Simulation summary

- zb-BeO:Mg with Mg on 41.7% of cation sites, stress-free, one quasi-random Be28Mg20O48 cell: r2SCAN+rVV10 mean Bader charge of Be 1.76 e, mean Bader charge of Mg 1.72 e, mean Bader charge of O -1.74 e